Q: What does PBE+D3(BJ) give for W2S3Se (P3m1, trigonal) (+1% biaxial strain in the (0001) plane)?
A: The ε⊥ (normal to the (0001) plane) is -0.331 %.

Task: estimate the DFT (PBE) result for W5MoN6 (P-6m2, hexagonal) (+1% biaxial strain in the (0001) plane).
Answer: ε⊥ (normal to the (0001) plane) -0.675 %

Q: What does DFT (PBE) give for Al7As4Sb3 (R3m, rhombohedral) (-4.5% biaxial strain in the (0001) plane)?
A: The ε⊥ (normal to the (0001) plane) is 2.387 %.

Q: What does DFT (PBEsol) give for Ni2AgIn (P-6m2, hexagonal) (-1.5% biaxial strain in the (0001) plane)?
A: The ε⊥ (normal to the (0001) plane) is 1.291 %.

Task: estimate the r2SCAN meta-GGA result for HfRhGe (P-62m, hexagonal) (-1% biaxial strain in the (0001) plane).
Answer: ε⊥ (normal to the (0001) plane) 1.141 %

Task: estimate the DFT (PBEsol) result for CrNiSb (P-62m, hexagonal) (+1% biaxial strain in the (0001) plane).
Answer: ε⊥ (normal to the (0001) plane) -1.255 %

Q: What does DFT (PBE) give for HfTi2V2N5 (R3m, rhombohedral) (+0.8% biaxial strain in the (0001) plane)?
A: The ε⊥ (normal to the (0001) plane) is -0.748 %.

Q: What does DFT (PBEsol) give for NiAl3 (R-3m, rhombohedral) (-1.5% biaxial strain in the (0001) plane)?
A: The ε⊥ (normal to the (0001) plane) is 1.052 %.

Task: estimate the r2SCAN meta-GGA result for AgCu2Sn (P-6m2, hexagonal) (+0.8% biaxial strain in the (0001) plane).
Answer: ε⊥ (normal to the (0001) plane) -0.710 %

Task: estimate the DFT (PBEsol) result for Li2HfMoO6 (R3) (-0.8% biaxial strain in the (0001) plane).
Answer: ε⊥ (normal to the (0001) plane) 0.209 %

Task: estimate the PBE+D3(BJ) result for Sn4S5Se3 (P3m1, trigonal) (-4.5% biaxial strain in the (0001) plane).
Answer: ε⊥ (normal to the (0001) plane) 3.234 %

Q: What does PBE+D3(BJ) give for Sn2SSe3 (P-3m1, trigonal) (-1.5% biaxial strain in the (0001) plane)?
A: The ε⊥ (normal to the (0001) plane) is 1.486 %.

Task: estimate the DFT (PBE) result for rhombohedral Sb (R-3m) (+1% biaxial strain in the (0001) plane).
Answer: ε⊥ (normal to the (0001) plane) -1.074 %

Task: estimate the DFT (PBEsol) result for 27R-SiC (R3m, rhombohedral) (+1% biaxial strain in the (0001) plane).
Answer: ε⊥ (normal to the (0001) plane) -0.205 %

Q: What does DFT (PBEsol) give for Ga3AlP3As (R3m, rhombohedral) (+2% biaxial strain in the (0001) plane)?
A: The ε⊥ (normal to the (0001) plane) is -0.914 %.

Q: What does DFT (PBEsol) give for In3GaO6 (R3, rhombohedral) (-1.5% biaxial strain in the (0001) plane)?
A: The ε⊥ (normal to the (0001) plane) is 1.530 %.

Task: estimate the DFT (PBE) result for MgZnO2 (P3m1, trigonal) (+3% biaxial strain in the (0001) plane).
Answer: ε⊥ (normal to the (0001) plane) -3.637 %

Task: estimate the DFT (PBEsol) result for KCaCO3F (P-6m2, hexagonal) (-3.6% biaxial strain in the (0001) plane).
Answer: ε⊥ (normal to the (0001) plane) 1.911 %

Q: What does DFT (PBEsol) give for ScGaAl2N4 (P3m1, trigonal) (-1.5% biaxial strain in the (0001) plane)?
A: The ε⊥ (normal to the (0001) plane) is 1.077 %.

Q: What does DFT (PBE) give for InGaSc2N4 (R3m) (-1.5% biaxial strain in the (0001) plane)?
A: The ε⊥ (normal to the (0001) plane) is 0.988 %.

Task: estimate the DFT (PBE) result for Si5Ge3Sn2 (R3m, rhombohedral) (+1.5% biaxial strain in the (0001) plane).
Answer: ε⊥ (normal to the (0001) plane) -0.556 %

Q: What does DFT (PBEsol) give for MgZn4S5 (R3m, rhombohedral) (-1.5% biaxial strain in the (0001) plane)?
A: The ε⊥ (normal to the (0001) plane) is 0.999 %.

Q: What does r2SCAN meta-GGA give for NiAl2 (P-3m1, trigonal) (+0.5% biaxial strain in the (0001) plane)?
A: The ε⊥ (normal to the (0001) plane) is -0.164 %.

Task: estimate the rev-vdW-DF2 result for W3MoSe4Te4 (P3m1, trigonal) (-2% biaxial strain in the (0001) plane).
Answer: ε⊥ (normal to the (0001) plane) 0.986 %

Q: What does r2SCAN meta-GGA give for AcN (P63mc, hexagonal) (+0.75% biaxial strain in the (0001) plane)?
A: The ε⊥ (normal to the (0001) plane) is -1.314 %.

Task: estimate the DFT (PBEsol) result for ilmenite CdSnO3 (-1.5% biaxial strain in the (0001) plane).
Answer: ε⊥ (normal to the (0001) plane) 1.702 %

Task: estimate the DFT (PBE) result for Hf3P2S3 (P-62m, hexagonal) (+0.5% biaxial strain in the (0001) plane).
Answer: ε⊥ (normal to the (0001) plane) -0.251 %

Task: estimate the r2SCAN meta-GGA result for PdAu3Sn (P3m1, trigonal) (-1.5% biaxial strain in the (0001) plane).
Answer: ε⊥ (normal to the (0001) plane) 2.076 %

Task: estimate the rev-vdW-DF2 result for Hf2Zr3S7Se3 (P3m1, trigonal) (-1.5% biaxial strain in the (0001) plane).
Answer: ε⊥ (normal to the (0001) plane) 0.641 %

Q: What does DFT (PBE) give for alpha-quartz GeO2 (-1.2% biaxial strain in the (0001) plane)?
A: The ε⊥ (normal to the (0001) plane) is 0.610 %.

Task: estimate the PBE+D3(BJ) result for WMoS3Se (P3m1, trigonal) (-1% biaxial strain in the (0001) plane).
Answer: ε⊥ (normal to the (0001) plane) 0.360 %

Task: estimate the DFT (PBE) result for 4H-ZnS (-4.5% biaxial strain in the (0001) plane).
Answer: ε⊥ (normal to the (0001) plane) 2.766 %